Simulation summary

DFT (r2SCAN) gives UPt3 [P63/mmc] an enthalpy of formation of -0.88 eV/atom.

DFT (r2SCAN) predicts that TcCoAl4 [Cmmm] has an enthalpy of formation of -0.46 eV/atom.

r2SCAN+rVV10 gives Na$_2$DyCl$_5$ [#14] an enthalpy of formation of -2.40 eV/atom.

DFT (r2SCAN) gives TaMoAs$_2$S$_4$ [#10] an enthalpy of formation of -0.78 eV/atom.